hexagonal boron nitride, +1.2% biaxial strain in the (0001) plane by rev-vdW-DF2 => E_strained − E_unstrained 8.257 meV atom⁻¹, average in-plane stress (tensile positive) 12.18 GPa